First-principles data

When substitutional P at the SiO2/Si(001) interface, Si site, rough interface model (1.69×10¹⁴ per cm²) is calculated with r2SCAN (remark: another sort of site lies lower; a nearly equal site gives another shift; an idealized interface; this method failed its lab check), the ΔE_seg (bulk Si → interface) is -0.09 eV.

When NiSi2(111) contact to Si(111) in the type-B epitaxial orientation, with arsenic substituted for silicon at the interface (1.95×10¹⁴ per cm²) is calculated with HSE06 (remark: an idealized interface; the same calculation in r2SCAN failed its lab check), the ΔE_seg (bulk Si → interface) is -0.58 eV, the interface segregation energy with respect to a bulk-like site in NiSi2 is -0.89 eV, the partition energy ΔE_part (NiSi2 − Si) is 0.31 eV and the n-type SBH modulation by the interfacial dopant, relative to the undoped contact is -0.71 eV.

When substitutional N on the Si site at the TiSi(101)/Si(001) interface (1.69×10¹⁴ per cm²) is calculated with HSE06 (remark: another sort of site lies lower; a lone dopant may differ; an idealized interface; the same calculation in r2SCAN failed its lab check), the ΔE_seg (bulk Si → interface) is -1.50 eV, the interface segregation energy with respect to a bulk-like site in TiSi is -0.45 eV, the partition energy ΔE_part (TiSi − Si) is -1.06 eV and the n-type SBH modulation by the interfacial dopant, relative to the undoped contact is 0.10 eV.

We ran r2SCAN on interstitial lithium at the interface of germanium grown on (001)-oriented Si0.25Ge0.75 (1.59×10¹⁴ per cm²) (remark: the alloy is an ordered stand-in) and found that its interface segregation energy with respect to a bulk-like site in Si0.25Ge0.75 is 0.06 eV, its ΔE_seg (bulk Ge → interface) is -0.03 eV and its energy to move the impurity from the Si0.25Ge0.75 interior to the germanium interior is 0.09 eV.

When substitutional Ga on the Si site at the NiSi(212)/Si(001) interface (0.56×10¹⁴ per cm²) is calculated with r2SCAN (remark: the contact is strongly strained; an idealized interface; this method failed its lab check), the ΔE_seg (bulk Si → interface) is -0.87 eV and the interface segregation energy with respect to a bulk-like site in NiSi is -0.24 eV.

When O as an interstitial at the interface of Er3Si5(0001) on Si(111) (1.3×10¹⁴ per cm²) is calculated with HSE06 (remark: another sort of site lies lower; an idealized interface; the same calculation in r2SCAN failed its lab check), the ΔE_seg (bulk Si → interface) is -1.61 eV, the interface segregation energy with respect to a bulk-like site in Er3Si5 is -1.07 eV and the partition energy ΔE_part (Er3Si5 − Si) is -0.54 eV.

We ran r2SCAN on Na as an interstitial at the interface of SiO2 on Si(001), graded model (1.69×10¹⁴ per cm²) (remark: a lone dopant may differ; an idealized interface; this method failed its lab check) and found that its ΔE_seg (bulk Si → interface) is -2.64 eV.

When interstitial copper at the interface of silicon grown on (001)-oriented Si0.75Ge0.25 (0.83×10¹⁴ per cm²) is calculated with r2SCAN (remark: the alloy is an ordered stand-in), the interface segregation energy with respect to a bulk-like site in Si0.75Ge0.25 is -0.08 eV and the ΔE_seg (bulk Si → interface) is -0.01 eV.

We ran r2SCAN on Sn in place of Si at the interface of TiSi(010) on Si(110) (0.8×10¹⁴ per cm²) (remark: the contact is strongly strained; an idealized interface; this method failed its lab check) and found that its ΔE_seg (bulk Si → interface) is -0.69 eV and its interface segregation energy with respect to a bulk-like site in TiSi is -2.26 eV.

We ran r2SCAN on Mo-for-Ti substitution at the TiSi/Si interface, TiSi(101) ∥ Si(001) (1.69×10¹⁴ per cm²) (remark: an idealized interface; this method failed its lab check) and found that its interface segregation energy with respect to a bulk-like site in TiSi is -0.11 eV and its n-type SBH modulation by the interfacial dopant, relative to the undoped contact is -0.07 eV.

When interfacial C on Si lattice sites at the Al(001)/Si(001) contact (0.42×10¹⁴ per cm²) is calculated with r2SCAN (remark: the contact is strongly strained; an idealized interface; this method failed its lab check), the ΔE_seg (bulk Si → interface) is -1.22 eV.

When interfacial B occupying an Ge-or-Si site in the NiSi0.5Ge0.5(10-1)/Si0.5Ge0.5(111) contact (1.88×10¹⁴ per cm²) is calculated with r2SCAN (remark: an idealized interface; this method failed its lab check), the interface segregation energy with respect to a bulk-like site in Si0.5Ge0.5 is -0.63 eV, the interface segregation energy with respect to a bulk-like site in NiSi0.5Ge0.5 is -0.90 eV and the E(dopant in NiSi0.5Ge0.5) − E(dopant in Si0.5Ge0.5) is 0.26 eV.

We ran r2SCAN on WSi2(110)/Si(001) interface with interstitial O (0.56×10¹⁴ per cm²) (remark: another sort of site lies lower; an idealized interface; this method failed its lab check) and found that its ΔE_seg (bulk Si → interface) is -0.77 eV, its interface segregation energy with respect to a bulk-like site in WSi2 is -4.61 eV and its n-type SBH modulation by the interfacial dopant, relative to the undoped contact is 0.01 eV.

We ran HSE06 on Y in place of Ti at the interface of Ti(0001) on 4H-SiC(0001) (3.05×10¹⁴ per cm²) (remark: the contact is strongly strained; an idealized interface; the same calculation in r2SCAN failed its lab check on Si and Ge) and found that its ΔE_seg (bulk Ti → interface) is 0.14 eV.

We ran r2SCAN on substitutional In on the Ga site at the As-terminated ErAs(001)/GaAs(001) interface (0.78×10¹⁴ per cm²) (remark: an idealized interface; this method failed its lab check on Si and Ge) and found that its interface segregation energy with respect to a bulk-like site in GaAs is -0.21 eV.

When Al in place of Si at the interface of TiSi(101) on Si(001) (1.69×10¹⁴ per cm²) is calculated with HSE06 (remark: an idealized interface; the same calculation in r2SCAN failed its lab check), the ΔE_seg (bulk Si → interface) is -1.43 eV, the interface segregation energy with respect to a bulk-like site in TiSi is -1.01 eV, the partition energy ΔE_part (TiSi − Si) is -0.41 eV and the n-type SBH modulation by the interfacial dopant, relative to the undoped contact is 0.10 eV.

We ran r2SCAN on C-for-N substitution at the Pt/GaN interface, Pt(001) on GaN(0001) (1.42×10¹⁴ per cm²) (remark: the reference site may not be converged; an idealized interface; this method failed its lab check on Si and Ge) and found that its interface segregation energy with respect to a bulk-like site in GaN is -0.72 eV.

We ran r2SCAN on selenium occupying Ge or Si lattice sites at the interface of Si0.5Ge0.5 on (111)-oriented silicon (1.95×10¹⁴ per cm²) (remark: the alloy is an ordered stand-in) and found that its ΔE_seg (bulk Si → interface) is 0.01 eV, its interface segregation energy with respect to a bulk-like site in Si0.5Ge0.5 is -0.02 eV and its partition energy ΔE_part (Si0.5Ge0.5 − Si) is 0.03 eV.

When substitutional C on the Ge site at the TiGe2(010)/Ge(001) interface (1.24×10¹⁴ per cm²) is calculated with HSE06 (remark: another sort of site lies lower; the contact is strongly strained; an idealized interface; the same calculation in r2SCAN failed its lab check), the ΔE_seg (bulk Ge → interface) is -1.92 eV, the interface segregation energy with respect to a bulk-like site in TiGe2 is -2.98 eV and the partition energy ΔE_part (TiGe2 − Ge) is 1.06 eV.

When substitutional N on the Si site at the MoSi2(001)/Si(110) interface (1.59×10¹⁴ per cm²) is calculated with HSE06 (remark: another sort of site lies lower; the contact is strongly strained; the reference site may not be converged; a lone dopant may differ; an idealized interface; the same calculation in r2SCAN failed its lab check), the ΔE_seg (bulk Si → interface) is -1.99 eV, the interface segregation energy with respect to a bulk-like site in MoSi2 is -4.48 eV and the partition energy ΔE_part (MoSi2 − Si) is 2.49 eV.

When substitutional As on the Si site at the TiSi(001)/Si(111) interface (1.95×10¹⁴ per cm²) is calculated with HSE06 (remark: the contact is strongly strained; an idealized interface; the same calculation in r2SCAN failed its lab check), the ΔE_seg (bulk Si → interface) is -1.08 eV, the interface segregation energy with respect to a bulk-like site in TiSi is -0.63 eV and the partition energy ΔE_part (TiSi − Si) is -0.44 eV.

We ran r2SCAN on substitutional Ge on the Si site at the NiSi(212)/Si(001) interface (0.56×10¹⁴ per cm²) (remark: the contact is strongly strained; an idealized interface; this method failed its lab check) and found that its ΔE_seg (bulk Si → interface) is -0.05 eV and its interface segregation energy with respect to a bulk-like site in NiSi is -0.46 eV.

We ran r2SCAN on Ge-for-In substitution at the TiN/InP interface, TiN(001) ∥ InP(001) (0.72×10¹⁴ per cm²) (remark: a nearly equal site gives another shift; an idealized interface; this method failed its lab check on Si and Ge) and found that its interface segregation energy with respect to a bulk-like site in InP is -0.37 eV.

When Ge(001)/NiGe(001) heterointerface with As atoms occupying Ge sites (1.03×10¹⁴ per cm²) is calculated with r2SCAN (remark: the contact is strongly strained; the reference site may not be converged; an idealized interface; this method failed its lab check), the ΔE_seg (bulk Ge → interface) is -1.01 eV, the interface segregation energy with respect to a bulk-like site in NiGe is -0.51 eV and the partition energy ΔE_part (NiGe − Ge) is -0.51 eV.